DFT results

W6Mo [C2/m], (110) surface, 13.0 Å film | r2SCAN (remark: doubtful: it includes the strain energy of another functional's geometry) | surface energy σ 3.7 J m-2
In2Ga3N2As3(100) [No. 44], d_slab = 7.8 Å | PBE | surface energy σ 0.5 J m-2
Ga2AlAs2Sb(100) [No. 119], d_slab = 6.3 Å | PET-OMat-S+D3(BJ) (machine-learned potential) | surface energy σ 0.8 J m-2
AgNiCuAl [P4mm], (110) surface, 6.2 Å film | PBEsol | surface energy σ 1.5 J m-2
orthorhombic MgSiN2 [Pna21], (010) surface, 16.2 Å film | r2SCAN | surface energy σ 2.2 J m-2
ordered PbSe0.6Te0.4(100) [No. 12], d_slab = 12.7 Å | PET-OMat-S (machine-learned potential) | surface energy σ 0.3 J m-2
In3PSb2(11-20) [No. 156], d_slab = 4.5 Å | PBE | surface energy σ 0.3 J m-2
ZrWC2 (zirconium tungsten carbide) [No. 187], (11-20) facet, d_slab = 9.1 Å | AM05 (remark: doubtful: it includes the strain energy of another functional's geometry) | surface energy σ 2.8 J m-2
ordered Zr0.4Ti0.6N(100) [No. 12], d_slab = 9.0 Å | SevenNet-l3i5 (machine-learned potential) | surface energy σ 2.4 J m-2
CoPtNi intermetallic [No. 44], (010) facet, d_slab = 3.6 Å | EAM (force field) | surface energy σ 2.5 J m-2
AuAgSn2 [P-3m1], (10-10) surface, 14.9 Å film | PBE (remark: doubtful: it includes the strain energy of another functional's geometry) | surface energy σ 0.6 J m-2
ordered WGe0.5Si1.5(010) [No. 38], d_slab = 9.2 Å | MS2 (remark: doubtful: it includes the strain energy of another functional's geometry) | surface energy σ 2.4 J m-2
W2MoSi6 (tungsten molybdenum silicide) [No. 69], (110) facet, d_slab = 7.9 Å | MACE-MPA-0 (machine-learned potential) | surface energy σ 2.4 J m-2
w-BN [P63mc], (11-20) surface, 5.1 Å film | PBEsol (remark: doubtful: it includes the strain energy of another functional's geometry) | surface energy σ 2.4 J m-2
FeSb (iron antimonide) [No. 194], (11-20) facet, d_slab = 8.0 Å | PBEsol (remark: doubtful: it includes the strain energy of another functional's geometry) | surface energy σ 1.5 J m-2
LiCuIn4 [I422], (100) surface, 10.1 Å film | MACE-MPA-0 (machine-learned potential) | surface energy σ 0.5 J m-2
D022-TiGa3(100) [No. 139], d_slab = 3.8 Å | LDA (remark: doubtful: it includes the strain energy of another functional's geometry) | surface energy σ 1.7 J m-2
wurtzite GaN(10-10) [No. 186], d_slab = 11.0 Å | PET-OMAD-S+D3(BJ) (machine-learned potential) | surface energy σ 2.2 J m-2
GeSiN2O [P21], (001) surface, 4.8 Å film | LDA (remark: doubtful: it includes the strain energy of another functional's geometry) | surface energy σ 1.7 J m-2
Al2AsBi [P3m1], (11-20) surface, 8.6 Å film | PBE+D3 (remark: doubtful: it includes the strain energy of another functional's geometry) | surface energy σ 0.5 J m-2
cubic ZnTe(110), d_slab = 6.4 Å | PBEsol | surface energy σ 0.4 J m-2; vs expt.: surface energy 0.56 J/m² ((110) face, fracture energy, fracture experiments)
CoPtGeSi(100) [No. 31], d_slab = 3.5 Å | r2SCAN | surface energy σ 1.4 J m-2
B2 YRh [Pm-3m], (110) surface, 12.0 Å film | PBE (remark: doubtful: it includes the strain energy of another functional's geometry) | surface energy σ 1.2 J m-2
InB2P3(100) [No. 44], d_slab = 3.4 Å | LDA (remark: doubtful: it includes the strain energy of another functional's geometry) | surface energy σ 1.0 J m-2